First-principles data

AMSET without the carriers' screening of phonons (r2SCAN's bands fitted to HSE06's, with spin-orbit coupling) gives GaAl3Sb4 (space group P-43m) a Fröhlich scattering fraction for holes in the impurity-free crystal at 300 K of 77 %, a ratio of the maximum p-type power factor along the best axis to the worst-axis power factor at the same carrier concentration (AMSET, 300 K) of 1.0, a maximum p-type power factor along the best axis at 300 K from AMSET of 17.2 μW/(cm K²), an AMSET electrical conductivity at 300 K for a hole concentration of 10¹⁹ cm⁻³ of 282 S/cm and a hole mobility at p = 10¹⁹ cm⁻³ and 300 K (AMSET) of 176 cm² V⁻¹ s⁻¹.

AMSET without the carriers' screening of phonons (r2SCAN's bands fitted to HSE06's, with spin-orbit coupling) gives BaSrHgSn (space group #129) (temperature: 300, bands: hse06, carriers: holes, doping: 19) a Fröhlich scattering fraction for holes in the impurity-free crystal at 300 K of 91 %, an inverse hole lifetime due to polar phonons in the impurity-free crystal at 300 K of 10.4 per ps and a Seebeck coefficient calculated with AMSET at 300 K and a hole concentration of 10¹⁹ cm⁻³ of 272 μV/K.

AMSET without the carriers' screening of phonons (r2SCAN's bands fitted to HSE06's, with spin-orbit coupling) predicts that AgScSe<sub>2</sub> (space group #164) has a Fröhlich scattering fraction for holes in the impurity-free crystal at 300 K of 98 %, a ratio of the maximum p-type power factor along the best axis to the worst-axis power factor at the same carrier concentration (AMSET, 300 K) of 2.0, a maximum p-type power factor along the best axis at 300 K from AMSET of 3.4 μW/(cm K²), an AMSET electrical conductivity at 300 K for a hole concentration of 10¹⁹ cm⁻³ of 113 S/cm and a hole mobility at p = 10¹⁹ cm⁻³ and 300 K (AMSET) of 70 cm² V⁻¹ s⁻¹.

AMSET without the carriers' screening of phonons (r2SCAN's bands fitted to HSE06's, with spin-orbit coupling) predicts that CaAl2Si2-type BaCd<sub>2</sub>As<sub>2</sub> has a Fröhlich scattering fraction for holes in the impurity-free crystal at 300 K of 99 %, a ratio of the maximum p-type power factor along the best axis to the worst-axis power factor at the same carrier concentration (AMSET, 300 K) of 1.1, a maximum p-type power factor along the best axis at 300 K from AMSET of 7.6 μW/(cm K²), an AMSET electrical conductivity at 300 K for a hole concentration of 10¹⁹ cm⁻³ of 110 S/cm and a hole mobility at p = 10¹⁹ cm⁻³ and 300 K (AMSET) of 69 cm² V⁻¹ s⁻¹.